{"formula": "amorphous MoO3 with 4.1 OH per nm² (a model of molybdenum's native oxide)", "case": "H2O adsorbed on a full inhibitor layer of butanethiol (bound by BuSH + OH* → C4H9S* + H2O; 4.1 per nm²), 1.46 nm² cell", "xc": "r2SCAN+rVV10", "remark": "this method missed its lab check on layers' densities and losses; one patch of a glass that a learned potential made", "molecular adsorption energy (negative if bound) [eV]": -0.67}
{"formula": "bare amorphous Al2O3", "case": "reaction [C6H5N]H* + Ru(EtCp)2 → [C6H5N]Ru(EtCp)* + EtCpH (Ru(EtCp)2 = bis(ethylcyclopentadienyl)ruthenium) at a full inhibitor layer of aniline (bound by aniline → C6H6N* + H*; 2.7 per nm²), 1.11 nm² cell, gas at 10 Pa", "xc": "transition-state theory on rev-vdW-DF2//r2SCAN+rVV10", "remark": "not checked against measurements; an unconfirmed saddle; one patch of a glass that a learned potential made; with estimated vibrations", "Arrhenius activation energy of the reaction from the adsorbed state (250 °C) [eV]": 3.69, "log10 of the rate constant of the reaction from the adsorbed state in s⁻¹ (250 °C)": -21.9, "log10 of the reverse rate constant in s⁻¹ (250 °C)": -0.1, "log10 of the reaction probability per collision (250 °C)": -29.9}
{"formula": "amorphous SiO2 with 4.1 OH/nm²", "case": "reaction O-H* + NiCp2 → O-Ni(C5H5)* + CpH (NiCp2 = bis(cyclopentadienyl)nickel) at a full inhibitor layer of (dimethylamino)trimethylsilane (bound by SiMe3(NMe2) + H* → SiC3H9* + C2H7N; 2.8 per nm²), 1.45 nm² supercell", "xc": "optB88-vdW//r2SCAN+rVV10", "remark": "not checked against measurements; one patch of a glass that a learned potential made; the slab has a lower form", "transition-state energy (relative to the separated reactants) [eV]": 2.02, "activation barrier (from the adsorbed state) [eV]": 2.76, "shift of the transition-state energy by the inhibitor (inhibited less uninhibited surface, each at its best site) [eV]": 2.02, "reaction energy (from the separated reactants to the adsorbed products) [eV]": 1.07, "reaction energy (from the separated reactants to the separated products) [eV]": 0.97}
{"formula": "bare Ru(0001) slab", "case": "reaction C7H5O* + H2 → benzaldehyde + H* at a full inhibitor layer of benzaldehyde (bound by benzaldehyde → C7H5O* + ½ H2; 2.5 per nm²), 10 Pa gas pressure, 1.57 nm² cell", "xc": "transition-state theory on rev-vdW-DF2//r2SCAN+rVV10", "remark": "r2SCAN+rVV10 missed its lab check on layers' densities and losses; includes a rearrangement of the surface; the loss may only thin the layer", "log10 of the net rate per site in s⁻¹, ignoring competing reactions (150 °C)": -17.7, "log10 of the net rate per site in s⁻¹, ignoring competing reactions (250 °C)": -12.5, "log10 of the net rate per site in s⁻¹, ignoring competing reactions (350 °C)": -9.1, "log10 of the net rate per site in s⁻¹, ignoring competing reactions (450 °C)": -6.6}
{"formula": "bare Mo(110) slab", "case": "tris(tert-butoxy)(hydroxy)silane adsorbed on a full inhibitor layer of aniline (bound by aniline → C6H6N* + ½ H2; 2.6 per nm²), less one molecule per cell,, 10 Pa gas pressure, 1.54 nm² cell", "xc": "transition-state theory on optB88-vdW//r2SCAN+rVV10", "remark": "not checked against measurements; with estimated vibrations", "log10 of the equilibrium fractional coverage by the intact molecule, ignoring reactions (250 °C)": -1.4}
{"formula": "aminated m-HfO2(001) (3.8 μ-NH2 and 3.8 μ-OH per nm²)", "case": "reaction Mo(CO)6 → MoC6O6* (in which its C bonds to the surface's O), 1.06 nm² supercell", "xc": "ωB97M-V//r2SCAN+rVV10", "remark": "not checked against measurements; the slab has a lower form", "reaction energy (from the separated reactants to the adsorbed products) [eV]": -0.24}
{"formula": "clean TiN(100) surface", "case": "reaction Ru(cymene)(chd) → Ru(chd)* + cymene* (Ru(cymene)(chd) = (1,3-cyclohexadiene)(p-cymene)ruthenium) at a full inhibitor layer of aniline (bound by aniline → C6H6N* + ½ H2; 4.5 per nm²), 10 Pa gas pressure, 1.78 nm² cell", "xc": "transition-state theory on r2SCAN+rVV10", "remark": "not checked against measurements; a surface atom is drawn up, over an unknown barrier; from a constrained structure, not a true saddle; its electronic state is in doubt; with estimated vibrations", "Arrhenius activation energy of the reaction from the adsorbed state (250 °C) [eV]": 5.62, "log10 of the prefactor of the reaction from the adsorbed state in s⁻¹ (250 °C)": 12.6, "log10 of the rate constant of the reaction from the adsorbed state in s⁻¹ (250 °C)": -41.5, "log10 of the reaction probability per collision (250 °C)": -55.5}
{"formula": "AlN(0001), with NH2 on three in four of the top Al atoms and NH3 on the rest, carrying the product of N-H* + MoO2Br2 → N-MoO2Br* + HBr", "case": "reaction MoO2Br* + H2 → MoHO2* + HBr, 1.00 nm² cell", "xc": "ωB97M-V//r2SCAN+rVV10", "remark": "not checked against measurements; the adsorbed by-product has given its proton to another atom; the polar slab has an unscreened field; the precursor's own reaction is doubtful", "reaction energy (from the separated reactants to the adsorbed products) [eV]": 0.99, "desorption energy of the gaseous product [eV]": 0.33}
{"formula": "bare W(110) slab", "case": "reaction MoO2(acac)2 → MoO(acac)2* + O* (MoO2(acac)2 = bis(acetylacetonato)dioxomolybdenum) at a full inhibitor layer of aniline (bound by aniline → C6H6N* + ½ H2; 2.7 per nm²), 10 Pa gas pressure, 1.48 nm² cell", "xc": "transition-state theory on r2SCAN+rVV10", "remark": "not checked against measurements; a higher saddle may lie on the way; from a constrained structure, not a true saddle; with estimated vibrations", "Arrhenius activation energy of the reaction from the adsorbed state (250 °C) [eV]": 0.40, "log10 of the prefactor of the reaction from the adsorbed state in s⁻¹ (250 °C)": 13.4, "log10 of the rate constant of the reaction from the adsorbed state in s⁻¹ (250 °C)": 9.6, "log10 of the reverse rate constant in s⁻¹ (250 °C)": 9.1, "log10 of the forward rate per site in s⁻¹, ignoring the reverse reaction (250 °C)": 4.1}
{"formula": "Si(110), with one H on each top Si atom versus amorphous SiO2 with 4.1 OH per nm²", "case": "initial uptake of Si3H8 with no inhibitor, precursor at 10 Pa", "xc": "transition-state theory on r2SCAN+rVV10 (no better than guessing on published processes)", "remark": "this method missed its lab check on sticking probabilities; first steps on ideal surfaces, not a film's selectivity; one patch of a glass that a learned potential made; the slab has a lower form; this approach missed its lab check on selectivity", "log10 of the uptake rate on H-terminated Si(110) over that on SiO2 (400 °C)": -7.8, "log10 of the uptake rate on H-terminated Si(110) over that on SiO2 (500 °C)": -6.7, "log10 of the uptake rate on H-terminated Si(110) over that on SiO2 (600 °C)": -5.9}
{"formula": "amorphous Si3N4 with 4.3 NH2 and 4.3 NH per nm²", "case": "tetrakis(dimethylamido)hafnium adsorbed on a full inhibitor layer of phenol (bound by phenol → C6H5O* + H*; 1.7 per nm²), less one molecule per cell,, 1.16 nm² cell", "xc": "r2SCAN+rVV10", "remark": "one patch of a glass that a learned potential made; the slab has a lower form", "shortest distance from the molecule's N to the surface's H [Å]": 2.07, "shortest distance from the molecule's Hf to the surface's N [Å]": 2.59, "height of the precursor's Hf above the undisturbed layer's top heavy atom [Å]": -1.1, "net Bader charge of the adsorbed molecule [e]": -0.01}
{"formula": "bare Cu(111)", "case": "reaction [C6H6N]* + Cu(hfac)2 → hfac* + [C6H6N]Cu(hfac) (Cu(hfac)2 = bis(hexafluoroacetylacetonato)copper) at a full inhibitor layer of aniline (bound by aniline → C6H6N* + ½ H2; 5.4 per nm²), less one molecule per cell,, 1.48 nm² cell, gas at 10 Pa", "xc": "transition-state theory on rev-vdW-DF2//r2SCAN+rVV10", "remark": "not checked against measurements; a product has no bond to the surface, and might desorb; a surface atom is drawn up, over an unknown barrier; crowded by its periodic images; no saddle was found; the products lie above the transition state; with estimated vibrations", "log10 of the net rate per site in s⁻¹, ignoring competing reactions (150 °C)": -21.2, "log10 of the net rate per site in s⁻¹, ignoring competing reactions (250 °C)": -16.4, "log10 of the net rate per site in s⁻¹, ignoring competing reactions (350 °C)": -13.1}